## Zn2MnWN4 (#121)
DFT-r2SCAN results
conduction-band effective mass parallel to the ab plane: 1.1 m_0
electron m* (∥ c): 0.44 m_0

## nickel formate dihydrate (#14)
r2SCAN+U+rVV10 results
effective electron mass at 19° to the [10−1] direction: 35 m_0
me* along b: 39 m_0